Within r²SCAN, a neutral W vacancy defect (VW) in Ta<sub>5</sub>WAl<sub>2</sub>C<sub>4</sub> (space group P-3m1) (48 atoms per supercell) is found to have an electronic DOS in a window of about ±0.4 eV centered on the Fermi energy of 0.245 states/eV per atom. Within r2SCAN+rVV10, O substituting for N (site 4 of 5) in Hf8CN5 (space group P1) (1 in 10) is found to have an electronic DOS in a window of about ±0.4 eV centered on the Fermi energy of 0.430 states/eV per atom. A neutral Cu-on-Sb antisite (5-fold site) in BaPdCuSb2 (space group P4/nmm) (30-atom cell) was studied in GGA-PBEsol, where its electronic DOS in a window of about ±0.4 eV centered on the Fermi energy equals 0.419 states/eV per atom. Hf<sub>3</sub>Zr<sub>2</sub>MnGaSb<sub>2</sub> (space group Amm2) was studied in r²SCAN, where its electronic DOS in a window of about ±0.4 eV centered on the Fermi energy equals 0.494 states/eV per atom, its spin polarization near the Fermi level equals 9.29 %, its G<sub>VRH</sub> equals 50.32 GPa, its Hill-averaged Young's modulus equals 130.5 GPa, its frequency of the highest optical mode at Γ in the computed cell equals 273.4 cm-1 and its largest local spin magnetic moment μ<sub>spin</sub> equals 4.207 μB. Within rMS-RPBEl, S at the P position (SP) in skutterudite RhP<sub>3</sub> (substitution level 1/24) is found to have an electronic DOS in a window of about ±0.4 eV centered on the Fermi energy of 0.255 states/eV per atom. Within GGA-PBEsol, Zr at the Ti position (ZrTi) (site 1 of 2) in Ti<sub>4</sub>MoC<sub>5</sub> (space group R-3m) (25% Zr-doped) is found to have an electronic DOS in a window of about ±0.4 eV centered on the Fermi energy of 0.282 states/eV per atom. PdNi<sub>5</sub> (space group P-3m1) was studied in WC, where its electronic DOS in a window of about ±0.4 eV centered on the Fermi energy equals 1.477 states/eV per atom, its spin polarization near the Fermi level equals -67.53 % and its largest local spin magnetic moment μ<sub>spin</sub> equals 0.733 μB. InBi (space group P4/nmm) was studied in WC, where its electronic DOS in a window of about ±0.4 eV centered on the Fermi energy equals 0.340 states/eV per atom. Ga at the Zn position (GaZn) in Au<sub>7</sub>Zn (space group Fm-3m) (substitution level 1/4) was studied in HSE, where its electronic DOS in a window of about ±0.4 eV centered on the Fermi energy equals 0.260 states/eV per atom. Cu at the Ag position (CuAg) in La<sub>5</sub>Ag<sub>2</sub>Sb (space group I4/mcm) (substitution level 1/8) was studied in r2SCAN+D3(BJ)+SOC, where its electronic DOS in a window of about ±0.4 eV centered on the Fermi energy equals 1.133 states/eV per atom. A neutral Co vacancy (6-fold site) in Zr4Co7Ge3Si3 (space group R3m) (34-atom cell) was studied in GGA-PBEsol (remark: doubtful: the average over energy may be far from the value at the Fermi level itself, and can even change the other way), where its electronic DOS in a window of about ±0.4 eV centered on the Fermi energy equals 0.538 states/eV per atom. Within r²SCAN, neutral interstitial Bi (Bi<sub>i</sub>) in Ir<sub>2</sub>BiO<sub>6</sub> (space group P-31m) (27 atoms per supercell) (remark: not the ground state) is found to have an electronic DOS in a window of about ±0.4 eV centered on the Fermi energy of 0.453 states/eV per atom, a spin polarization near the Fermi level of -28.35 %, a total spin moment m<sub>s</sub> of the cell of 4.001 μB and a largest local spin magnetic moment μ<sub>spin</sub> of 0.526 μB. A neutral Fe vacancy defect (Va<sub>Fe</sub>) in ScVFe<sub>4</sub> (space group F-43m) (24 atoms per supercell) was studied in r2SCAN+rVV10 (remark: doubtful), where its electronic DOS in a window of about ±0.4 eV centered on the Fermi energy equals 0.735 states/eV per atom, its spin polarization near the Fermi level equals -41.11 %, its total spin moment m<sub>s</sub> of the cell equals 21.92 μB and its largest local spin magnetic moment μ<sub>spin</sub> equals 2.712 μB. Within r²SCAN, Zr<sub>2</sub>S (space group P6<sub>3</sub>/mmc) is found to have an electronic DOS in a window of about ±0.4 eV centered on the Fermi energy of 0.474 states/eV per atom. Within r²SCAN, ScAuGa (space group P-62m) is found to have an electronic DOS in a window of about ±0.4 eV centered on the Fermi energy of 0.291 states/eV per atom. B at the C position (BC) in Mo<sub>5</sub>Ge<sub>3</sub>C (space group P6<sub>3</sub>/mcm) (substitution level 1/4) was studied in LDA, where its electronic DOS in a window of about ±0.4 eV centered on the Fermi energy equals 0.739 states/eV per atom. IrO2 (space group Pa-3) was studied in TM, where its electronic DOS in a window of about ±0.4 eV centered on the Fermi energy equals 0.621 states/eV per atom. A neutral Ag-on-Ga antisite (AgGa) (next to 2 Ag and 10 Ga) in AgGa<sub>7</sub> (space group Fm-3m) (32 atoms per supercell) was studied in GGA-PBEsol (remark: doubtful), where its electronic DOS in a window of about ±0.4 eV centered on the Fermi energy equals 0.359 states/eV per atom. A neutral Zn vacancy (site 1 of 2) in PtCu3Zn4 (space group Pmma) (32-atom cell) was studied in HISS, where its electronic DOS in a window of about ±0.4 eV centered on the Fermi energy equals 0.230 states/eV per atom. W at the Ti position (WTi) (next to 4 Co, 4 Ru and 6 Ti) in Ti<sub>3</sub>RuCoCu (space group P4mm) (substitution level 1/12) was studied in GGA-PBEsol, where its electronic DOS in a window of about ±0.4 eV centered on the Fermi energy equals 0.964 states/eV per atom. Within GGA-PBEsol, RhCoPd2As2 (space group P-4m2) is found to have an electronic DOS in a window of about ±0.4 eV centered on the Fermi energy of 0.263 states/eV per atom. Zr at the Sc position (ZrSc) (next to 1 Pd, 4 Rh and 3 Zn) in Sc<sub>4</sub>Rh<sub>2</sub>PdZn (space group R-3m) (substitution level 1/16) was studied in r2SCAN+SOC, where its electronic DOS in a window of about ±0.4 eV centered on the Fermi energy equals 0.573 states/eV per atom. Within LDA, Te at the Sb position (TeSb) (site 2 of 2) in Zn<sub>3</sub>Sb<sub>2</sub> (space group P-1) (substitution level 1/12) is found to have an electronic DOS in a window of about ±0.4 eV centered on the Fermi energy of 0.175 states/eV per atom. Within HSE, Pt substituting for Au (8-fold site) in Mg4Au3Bi (space group R-3m) (16.7% Pt) is found to have an electronic DOS in a window of about ±0.4 eV centered on the Fermi energy of 0.258 states/eV per atom.